crystal; functional; distance to the nearest Co atom (at its lowest site) [Å]; height above the clean surface's outermost atom (at its lowest site) [Å]; Bader charge (at its lowest site) [e]; magnitude of its Hirshfeld spin moment (at its lowest site) [μB]; energy in the hcp hollow less that in the fcc hollow [eV]
Ta adatom on Co(0001); RPBE; 2.27; 1.71; 0.68; 0.76; -0.258